Calculated properties

With DFT (r2SCAN), we obtain for WRh₆Pt (space group C2/m, No. 12) a width of the hyperbolic region of 0.00 eV and an absorptive part ε_2 of the interband dielectric function averaged from 800 to 2500 nm of 98.

With DFT (r2SCAN), we obtain for La₄InSnN (space group Cmcm, No. 63) a G of 26.7 GPa, a Young's modulus of 69.0 GPa, a negative ratio of transverse to axial strain of 0.29, a ρ of 6.22 g cm⁻³, a bulk modulus B of 54.4 GPa and a universal elastic anisotropy index of 0.59.

With DFT (r2SCAN), we obtain for AgCrHfS₄ (space group P2, No. 3) a mean Bader charge on silver atoms of 0.53 e, a mean Bader charge on chromium atoms of 1.40 e, a mean Bader charge on hafnium atoms of 2.24 e and a mean Bader charge on sulfur atoms of -1.04 e.

With DFT (r2SCAN), we obtain for MnNiAs (space group Pnma) a B_0 of 125 GPa.

Calculations on CsHfHTe₂ (space group P2₁/m, No. 11) with r²SCAN+rVV10 yield a hull distance of 41 meV atom⁻¹, an atomisation energy per atom of 3.91 eV atom⁻¹, a ρ of 5.99 g cm⁻³ and a formation energy with SOC of -0.940 eV atom⁻¹.

With DFT (r2SCAN), we obtain for Pr(SO₄)(OH) (space group P2₁/c, No. 14) an electric field gradient V_zz at H of 4.08 ×10²¹ V/m², an asymmetry parameter of the electric field gradient at H of 0.02, a modulus of the hydrogen nuclear quadrupole coupling e²Qq/h of 0.282 MHz, a highest H NQR frequency of 0.213 MHz, an electric field gradient V_zz at S of 1.63 ×10²¹ V/m² and an asymmetry parameter of the electric field gradient at S of 0.52.

With hybrid DFT (HSE06), we obtain for SrVF₆ (space group P1̄, No. 2) a theoretical band gap E_g of 3.30 eV.

With DFT (r2SCAN), we obtain for MgCu₂In₂ (space group P3̄m1, No. 164) an absorptive part ε_2 of the interband dielectric function averaged from 800 to 2500 nm of 12.

Calculations on VGe₂ (vanadium digermanide) (space group I4/mcm, No. 140) with DFT (r2SCAN) yield an imaginary dielectric function ε_2 (interband only) at 3 eV of 25 and an imaginary dielectric function ε_2 (interband only) at 5 eV of 14.

With DFT (r2SCAN), we obtain for Ca3RhSn (space group Fmmm) an electric field gradient V_zz at Rh of -8.31 ×10²¹ V/m², an asymmetry parameter of the electric field gradient at Rh of 0.89, an electric field gradient V_zz at Sn of 5.77 ×10²¹ V/m² and an asymmetry parameter of the electric field gradient at Sn of 0.36.

Calculations on NiV₅(PO₄)₆ (space group P1, No. 1) with r²SCAN+U shifted to the HSE06 gap yield a theoretical optical absorption onset relative to E_g of 0.01 eV, an energy at which direct absorption first reaches 10 per micrometre of 0.70 eV, a direct absorption coefficient at 589 nm of 0.81 per μm and an ideal solar cell efficiency for a 0.5 μm thick absorber with direct absorption only of 15.0 %.

With r²SCAN+rVV10, we obtain for La6ZnSe5 (space group C2/m) a volume per atom of 28.6 Å^3/atom.

Calculations on Ba₂NpMoO₆ (space group C2/m, No. 12) with r²SCAN+U yield an electron effective mass m* parallel to the reciprocal axis a* of 3.7 m_e, a b-axis electron effective mass of 4.4 m_e and an electron effective mass m_e* along the c direction of 5.0 m_e.

With r²SCAN+rVV10, we obtain for Zr2I3Cl3 (space group Amm2) a mean atoms-in-molecules (AIM) basin volume for Zr of 14.2 Å3, a mean atoms-in-molecules (AIM) basin volume for I of 47.2 Å3 and a mean atoms-in-molecules (AIM) basin volume for Cl of 32.6 Å3.

With r²SCAN+rVV10 shifted to the HSE06 gap, we obtain for C₁₁H₈N₂S (space group P2₁, No. 4) a refractive index n_b at 589 nm of 1.69, a refractive index for 589 nm light polarised at an angle of 9° to the a-axis of 2.04 and a refractive index (589 nm, nearly ⊥ ab plane) of 2.16.

With DFT (r2SCAN), we obtain for NaH₂AsO₄·H₂O (space group P2₁2₁2₁, No. 19) a hull distance of 0.0 meV atom⁻¹, an atomisation energy per atom of 3.83 eV atom⁻¹ and a ρ of 2.73 g cm⁻³. In the lab, NaH2AsO4(H2O) (orthorhombic) shows a density of 2.535 g/cm³.